Calculated properties

We ran HSE06 + transition-state theory with a kT/h prefactor on a regular O atom near the interface of Al2O3 on cation-terminated In0.5Ga0.5As(001) (0.8 Å into the amorphous Al2O3 from interface 2, the lower cation-terminated (001) face of In0.5Ga0.5As against Al2O3, total charge +1, reaction: H in a bond of the channel → H on the interface's O) (remark: one path at one site in one model; the bonds that change differ from those named; not checked against measurements) and found that its log10 of the zero-point-corrected forward rate per second (at 125 °C) is 1.9 and its log10 of the zero-point-corrected forward rate per second (at 400 °C) is 6.6.

When an O vacancy near the interface of SiO2 deposited on the polar faces of Al0.25Ga0.75N (3.0 Å into the amorphous SiO2 from interface 1, the metal face, (0001), of Al0.25Ga0.75N against SiO2, total charge 0, reaction: Si-Si + H2 → Si-H + H-Si) is calculated with HISS + transition-state theory with a kT/h prefactor (remark: one path at one site in one model; an end point may not be fully relaxed; not checked against measurements), the log10 of the zero-point-corrected forward rate per second (at 125 °C) is 5.9, the log10 of the zero-point-corrected forward rate per second (at 400 °C) is 9.0, the log10 of the zero-point-corrected reverse rate per second (at 125 °C) is -13.3 and the log10 of the zero-point-corrected reverse rate per second (at 400 °C) is -2.4.

When an interfacial O vacancy in the SiO2/Si(001) model 3 (0.9 Å into the Si from interface 1, total charge 0, reaction: Si-Si + H2O → Si-OH + H-Si) is calculated with HISS + transition-state theory with a kT/h prefactor (remark: one path at one site in one model; the bonds that change differ from those named; the reactants have a lower arrangement; not checked against measurements), the log10 of the zero-point-corrected forward rate per second (at 125 °C) is 9.9 and the log10 of the zero-point-corrected forward rate per second (at 400 °C) is 11.4.

When an interfacial O vacancy in the GeO2/Ge(001) model 2 (1.5 Å into the Ge from interface 1, total charge 0, reaction: Ge-Ge + H2 → Ge-H + H-Ge) is calculated with r2SCAN + transition-state theory with a kT/h prefactor (remark: one path at one site in one model; not checked against measurements), the log10 of the zero-point-corrected forward rate per second (at 125 °C) is -18.2 and the log10 of the zero-point-corrected forward rate per second (at 400 °C) is -5.3.